Simulation summary

| formula | symmetry | case | functional | remark | EA [eV] |
|---|---|---|---|---|---|
| Sc2O3 | R-3c | (0001) surface, 4.8 Å film | HSE06 | - | 1.26 |
| monoclinic ordered SnSe₁.₂₅S₀.₇₅ | No. 8 | isolated sheet, 3 layers | r2SCAN+D3(BJ)-ATM | doubtful | 5.25 |